Computed values

Q: What does r2SCAN meta-GGA give for Fe1 H4 Pu1 (Cmcm, No. 63)?
A: The formation enthalpy is -0.3 eV/atom.

Task: estimate the r2SCAN meta-GGA result for Mg14HfZn (Amm2).
Answer: formation enthalpy 0.0 eV/atom

Task: estimate the r²SCAN+rVV10 result for Cl6 Ga2 Hg1 In2 (P-1, No. 2).
Answer: formation enthalpy -1.0 eV/atom

Task: estimate the r2SCAN meta-GGA result for As1 O1 Pu1 Zn1 (R-3m, No. 166).
Answer: formation enthalpy -1.8 eV/atom

Q: What does r2SCAN meta-GGA give for Pd1 Te1 (Imm2, No. 44)?
A: The formation enthalpy is -0.3 eV/atom.
In experiments on Pd1 Te1 (P63/mmc), the formation enthalpy is -9 kcal/mol (298 K).

Q: What does r²SCAN+U give for F9 O3 V4 (C2, No. 5)?
A: The formation enthalpy is -3.0 eV/atom.

Task: estimate the r²SCAN+U result for CaCo3(CO3)4 (P1).
Answer: formation enthalpy -1.8 eV/atom

Task: estimate the r2SCAN meta-GGA result for N6 Sr3 U1 Y2 (C2/m, No. 12).
Answer: formation enthalpy -1.5 eV/atom

Task: estimate the r2SCAN meta-GGA result for Hf2 O1 Zr2 (P4/mmm, No. 123).
Answer: formation enthalpy -1.2 eV/atom

Q: What does r2SCAN meta-GGA give for ordered Ba0.5Sr0.5Mg (Cm, No. 8)?
A: The formation enthalpy is 0.0 eV/atom.

Q: What does r2SCAN meta-GGA give for Ag1 As2 Tb1 (Pnma, No. 62)?
A: The formation enthalpy is -0.9 eV/atom.

Q: What does r2SCAN meta-GGA give for Cu1 O12 P2 Rb2 V2 (P21/c, No. 14)?
A: The formation enthalpy is -2.3 eV/atom.